Calculations on EuIrC₂ (Amm2, No. 38) with r²SCAN+U yield an energy of the trivalent state above the divalent one of 0.14 eV per ion and a shrinkage in volume from the divalent to the trivalent state of 8.4 %.
Calculations on Eu2PF2 (P-3m1) with r²SCAN+U yield an energy of the trivalent state above the divalent one of 0.44 eV per ion and a shrinkage in volume from the divalent to the trivalent state of 10.8 %.
With r²SCAN+U, we obtain for EuPtSi (P-6m2) an energy of the trivalent state above the divalent one of 0.38 eV per ion and a shrinkage in volume from the divalent to the trivalent state of 8.1 %.
Calculations on Eu2Pt2SiP (P-6m2) with r²SCAN+U yield an energy of the trivalent state above the divalent one of 0.35 eV per ion and a shrinkage in volume from the divalent to the trivalent state of 8.4 %.
With r²SCAN+U, we obtain for Eu₂RhH₄ (I4/mmm, No. 139) an energy of the trivalent state above the divalent one of 0.57 eV per ion and a shrinkage in volume from the divalent to the trivalent state of 9.9 %.